ωB97M-V//PBE0-D3(BJ) gives the gas-phase reaction SeH(tBu) → SeH + tBu a bond strength as the dissociation enthalpy at T = 298 K of 245.6 kJ/mol, a ΔrG (298 K, 1 bar) of 196 kJ/mol, a ΔrG (500 K, 1 bar) of 162 kJ/mol and a ΔrG (700 K, 1 bar) of 129 kJ/mol. ωB97M-V//PBE0-D3(BJ) predicts that the gas-phase reaction HfCl3(NMe2) → HfCl2(NMe2) + Cl (remark: not checked against measurements) has a bond strength as the dissociation enthalpy at T = 298 K of 513.9 kJ/mol, a ΔrG (298 K, 1 bar) of 475 kJ/mol, a ΔrG (500 K, 1 bar) of 447 kJ/mol and a ΔrG (700 K, 1 bar) of 420 kJ/mol. ωB97M(2)//PBE0-D3(BJ) gives the gas-phase reaction AlF3(PMe3) → AlF3 + PMe3 (remark: this method missed its lab check) a bond strength as the dissociation enthalpy at T = 298 K of 142.8 kJ/mol. ωB97M(2)//PBE0-D3(BJ) gives the gas-phase reaction Pt(acnac)2 → Pt(acnac) + acnac (acnac: 4-methylamino-3-penten-2-onato) (remark: not checked against measurements) a bond strength as the dissociation enthalpy at T = 298 K of 496.8 kJ/mol. r²SCAN-D4//PBE0-D3(BJ) predicts that the gas-phase reaction Fe(CO)4(NCMe) → Fe(CO)3(NCMe) + CO (NCMe: acetonitrile) (remark: this method missed its lab check; a ground state's spin is unsure) has a bond strength as the dissociation enthalpy at T = 298 K of 138.7 kJ/mol. ωB97M(2)//PBE0-D3(BJ) gives the gas-phase reaction CrO2(OtBu)2 → CrO2(OtBu) + OtBu (remark: not checked against measurements) a bond strength as the dissociation enthalpy at T = 298 K of 361.8 kJ/mol. ωB97M-V//PBE0-D3(BJ) predicts that the gas-phase reaction Y(tfac)3 → Y(tfac)2 + tfac (tfac: trifluoroacetylacetonato) (remark: not checked against measurements; the functionals disagree widely) has a bond strength as the dissociation enthalpy at T = 298 K of 514.3 kJ/mol, a ΔrG (298 K, 1 bar) of 455 kJ/mol, a ΔrG (500 K, 1 bar) of 410 kJ/mol and a ΔrG (700 K, 1 bar) of 365 kJ/mol. PBE0-D3(BJ) gives the gas-phase reaction ZrF4(NH2Me) → ZrF4 + MeNH2 (remark: not checked against measurements) a bond strength as the dissociation enthalpy at T = 298 K of 99.3 kJ/mol and a molar reaction entropy Δ_rS_m at 298 K and 1 bar of 142 J/(mol K). PBE0-D3(BJ) predicts that the gas-phase reaction SnCl3(NEtMe) → SnCl3 + NEtMe (remark: not checked against measurements) has a bond strength as the dissociation enthalpy at T = 298 K of 229.7 kJ/mol and a molar reaction entropy Δ_rS_m at 298 K and 1 bar of 192 J/(mol K). ωB97M(2)//PBE0-D3(BJ) predicts that the gas-phase reaction SePhCl → SeCl + Ph (remark: not checked against measurements) has a bond strength as the dissociation enthalpy at T = 298 K of 313.9 kJ/mol. PBE0-D3(BJ) gives the gas-phase reaction LaCp2Ph → LaCp2 + Ph (remark: not checked against measurements) a bond strength as the dissociation enthalpy at T = 298 K of 311.5 kJ/mol and a molar reaction entropy Δ_rS_m at 298 K and 1 bar of 158 J/(mol K). PBE0-D3(BJ) predicts that the gas-phase reaction Y(mmp)3 → Y(mmp)2 + mmp (mmp: 1-methoxy-2-methyl-2-propoxo) (remark: not checked against measurements; the functionals disagree widely) has a bond strength as the dissociation enthalpy at T = 298 K of 517.4 kJ/mol and a molar reaction entropy Δ_rS_m at 298 K and 1 bar of 216 J/(mol K). r²SCAN-D4//PBE0-D3(BJ) predicts that the gas-phase reaction BHBr2 → BBr2 + H (remark: not checked against measurements) has a bond strength as the dissociation enthalpy at T = 298 K of 409.2 kJ/mol. CCSD(T)//PBE0-D3(BJ) predicts that the gas-phase reaction P(OEt)3 → P(OEt)2 + OEt (remark: not checked against measurements) has a bond strength as the dissociation enthalpy at T = 298 K of 392.9 kJ/mol. r²SCAN-D4//PBE0-D3(BJ) predicts that the gas-phase reaction Zr(OMe)4(NHMe2) → Zr(OMe)4 + HNMe2 (remark: not checked against measurements) has a bond strength as the dissociation enthalpy at T = 298 K of 68.5 kJ/mol. r²SCAN-D4//PBE0-D3(BJ) predicts that the gas-phase reaction TeMe(iPr) → TeMe + iPr (remark: spin-orbit coupling is treated only roughly) has a bond strength as the dissociation enthalpy at T = 298 K of 179.3 kJ/mol. r²SCAN-D4//PBE0-D3(BJ) predicts that the gas-phase reaction SnCl3(OAc) → SnCl3 + OAc (remark: not checked against measurements) has a bond strength as the dissociation enthalpy at T = 298 K of 317.4 kJ/mol. ωB97M(2)//PBE0-D3(BJ) gives the gas-phase reaction WCl5(OiPr) → WCl4(OiPr) + Cl a bond strength as the dissociation enthalpy at T = 298 K of 225.3 kJ/mol. PBE0-D3(BJ) predicts that the gas-phase reaction TaOF3 → TaOF2 + F has a bond strength as the dissociation enthalpy at T = 298 K of 615.8 kJ/mol and a molar reaction entropy Δ_rS_m at 298 K and 1 bar of 157 J/(mol K). PBE0-D3(BJ) gives the gas-phase reaction CoCp(CO)(SMe2) → CoCp(CO) + Me2S (remark: this method missed its lab check; a ground state's spin is unsure) a bond strength as the dissociation enthalpy at T = 298 K of 65.2 kJ/mol and a molar reaction entropy Δ_rS_m at 298 K and 1 bar of 191 J/(mol K). ωB97M-V//PBE0-D3(BJ) gives the gas-phase reaction GaMeCl2 → GaCl2 + Me (remark: not checked against measurements) a bond strength as the dissociation enthalpy at T = 298 K of 315.6 kJ/mol, a ΔrG (298 K, 1 bar) of 272 kJ/mol, a ΔrG (500 K, 1 bar) of 241 kJ/mol and a ΔrG (700 K, 1 bar) of 210 kJ/mol. r²SCAN-D4//PBE0-D3(BJ) gives the gas-phase reaction GaMe2(CF3) → GaMe2 + CF3 (remark: not checked against measurements) a bond strength as the dissociation enthalpy at T = 298 K of 295.1 kJ/mol. CCSD(T)//PBE0-D3(BJ) gives the gas-phase reaction Si(OMe)3(OiPr) → Si(OMe)3 + OiPr (remark: not checked against measurements) a bond strength as the dissociation enthalpy at T = 298 K of 535.1 kJ/mol. CCSD(T)//PBE0-D3(BJ) predicts that the gas-phase reaction Rh(allyl)(cod) → Rh(cod) + allyl (cod: 1,5-cyclooctadiene) (remark: not checked against measurements; the program warned about an electronic state) has a bond strength as the dissociation enthalpy at T = 298 K of 329.4 kJ/mol.